{"formula": "Co3Pd2Si10", "sg": "C2/m", "xc": "r2SCAN", "density of states within about 0.4 eV of the Fermi energy [states/eV per atom]": 0.213}
{"formula": "InGaAlAs3", "sg": "P3m1", "xc": "PBE", "remark": "doubtful: the gap is so narrow that the bands may be crossed or inverted", "calculated band gap [eV]": 0.0}